Formula & Method & Remark & Result \\
\hline
P63/mmc NbSe2(0001) on P-4m2 InGaP2(100) [zincblende (110)] & r²SCAN+rVV10 & - & minimum atom–atom distance between film and substrate 2.72 Å; interface dipole 0.77 eV \\
Pm-3m RuAl (100)/P63/mmc InGaO3 (11-20) & r²SCAN+rVV10 & - & minimum atom–atom distance between film and substrate 2.06 Å; interface dipole 0.50 eV \\
PtSn4/Si (110) stack & DFT (r2SCAN) & - & interfacial energy σ 0.60 J m⁻² \\
TiGe2/ZnO (10-10) stack & r²SCAN with HSE06 band edges & this method failed its lab check & Schottky barrier height for electrons -0.16 eV; Schottky barrier height for holes 2.66 eV \\
Ti3Ga on AlGaAs2(001) & r²SCAN with HSE06 band edges & this method failed its lab check & Schottky barrier height for electrons 0.77 eV; Schottky barrier height for holes 0.97 eV \\
Pm-3m LaZn (100)/I-4 ZnGa2Te4 (100) & r²SCAN+rVV10 & - & minimum atom–atom distance between film and substrate 2.75 Å; interface dipole -1.92 eV \\
monolayer MoSSe (S side down) on Tl(0001) & r²SCAN+rVV10 with HSE06 band edges & this method failed a lab check: a barrier's change between two contacts, against spectra & Schottky barrier height for electrons 0.176 eV; Schottky barrier height for holes 1.771 eV \\
R-3 CaSnF6 (11-20) covered by Fm-3m SrO (100) & r²SCAN+rVV10 with HSE06 band edges & - & valence band offset of SrO with respect to CaSnF6 6.38 eV; conduction band offset of SrO with respect to CaSnF6 3.19 eV \\
Fddd Sc2Se3(001) on Fm-3m MgS(100) & r²SCAN+rVV10 & - & work of separation 0.51 J m⁻²; minimum atom–atom distance between film and substrate 2.76 Å; interface dipole 0.52 eV \\
P21/m TaSe3 (10-1)/R-3m BaTiF6 (11-20) & r²SCAN+rVV10 & this method failed a lab check: work of separation & work of separation 0.18 J m⁻² \\
F-43m AlAs (110) covered by P-4m2 AlGaAs2 (100) [zincblende (110)] & r²SCAN+rVV10 with HSE06 band edges & not checked against measurements & valence band offset of AlGaAs2 with respect to AlAs 0.33 eV; conduction band offset of AlGaAs2 with respect to AlAs 0.10 eV \\
P21/m MoTe2 (001)/Pm-3m SrTiO3 (110) Schottky contact & r²SCAN+rVV10 with HSE06 band edges & this method failed a lab check: a barrier's change between two metals on one substrate & Schottky barrier height for electrons 0.78 eV; Schottky barrier height for holes 2.55 eV \\
I-42d AgGaTe2 (110) covered by P-4m2 CdZnTe2 (112) [zincblende (110)], fit 2 & r²SCAN+rVV10 with HSE06 band edges & not checked against measurements & valence band offset of CdZnTe2 with respect to AgGaTe2 -0.20 eV; conduction band offset of CdZnTe2 with respect to AgGaTe2 0.27 eV \\
RhPb2 on AlGaN2(0001) & r²SCAN with HSE06 band edges & this method failed its lab check & Schottky barrier height for electrons 1.54 eV; Schottky barrier height for holes 2.65 eV \\
Ba3Re on amorphous SiO2 & DFT (r2SCAN) & a learned potential made the glass & effective work function 2.673 eV; work function Φ of the detached electrode 2.317 eV \\
Ti3Pd5/AlN (10-10) stack & DFT (r2SCAN) & - & interfacial energy σ 1.91 J m⁻² \\